clean Cu(111) vs. amorphous SiO2 with 4.1 OH/nm², initial uptake of tetrakis(ethylmethylamido)hafnium with no inhibitor, precursor partial pressure 10 Pa by transition-state theory on optB88-vdW//r²SCAN+rVV10 (no better than guessing on published processes) (remark: r2SCAN+rVV10 missed its lab check on sticking probabilities; first steps on ideal surfaces, not a film's selectivity; one patch of a glass that a learned potential made; the slab has a lower form; this approach missed its lab check on selectivity; uptake on Cu(111) may be too high; uptake on SiO2 may be too high) → log10 of the uptake rate ratio of Cu(111) to SiO2 at 150 °C 0.0, log10 of the uptake rate ratio of Cu(111) to SiO2 at 250 °C 0.0, log10 of the uptake rate ratio of Cu(111) to SiO2 at 350 °C -0.3